Computed values

Compound & Space group & System & Theory & Remark & Electronic density of states near the Fermi level (within about 0.2 eV) [states/eV per atom] \\
\hline
Bi$_2$AsS & R$\bar{3}$m, #166 & (11$\bar{2}$0) surface, slab thickness = 6.0 Å & TM & doubtful & 0.417 \\